First-principles data

crystal & symmetry & case & functional & remark & result \\
\hline
TaCoB2 & Pnma & r2SCAN structure, axes b < a < c & LAK & - & resistivity–mean free path product for transport along a, constant-λ approximation 38.7 ×10⁻¹⁶ Ω m²; ρ₀λ product along b (constant mean free path approximation) 28.9 ×10⁻¹⁶ Ω m²; ρλ along the c axis at constant λ 27.0 ×10⁻¹⁶ Ω m²; product of bulk resistivity and electron mean free path ρ$_{0λ}$ (constant λ, conductivity averaged over directions) 30.8 ×10⁻¹⁶ Ω m² \\
gas-phase dissociative electron attachment e⁻ + 1,4-C6H4(NH2)2 → C6H6N (SMILES Nc1cc[c]cc1) + NH2⁻ & - & parent molecule: 1,4-diaminobenzene & r2SCAN-D4//ωB97X-D3(BJ) & not checked against measurements & 0 K thermochemical threshold energy 3.59 eV \\
CO⁺ + IrI(CO)2 + 2e⁻ fragmentation channel of gas-phase IrI(CO)3 under electron impact & - & - & r2SCAN-D4//ωB97X-D3(BJ) & not checked against measurements & 0 K thermochemical threshold energy 15.53 eV \\
β-trisilicon tetranitride & - & lanthanum substituting for silicon & DD-RSH-CAM & the carriers may be the host's own; this method missed its lab check on levels & zero-phonon transition energy for electron capture by the q = 0 defect 4.24 eV; d$_{FC}$ (electron capture, initial charge state 0) 1.01 eV; mean phonon energy E$_{ph}$ for capture of an electron by the 0 charge state 100 meV; lower-bound estimate of the Huang–Rhys parameter S for electron trapping in charge state 0 10.2; classical activation energy for non-radiative electron capture by a centre of charge 0 2.59 eV; peak emission energy E$_{em}$ for electron capture at charge 0 (if radiative) 3.23 eV \\